Within r2SCAN+rVV10, initially unpassivated copper (100) surface with chlorine adsorbed to an areal density of 11.8 atoms/nm² (surface unit cell of 1.01 nm²) (remark: a rebuilt layer, which a real surface needn't reach; from a provisional projection) is found to have a mean ICOHP for Cl-Cu pairs where the added Cl binds to 4 Cu of -1.03 eV and an ICOBI_avg (Cl–Cu) for added Cl with 4 Cl–Cu bonds of 0.14.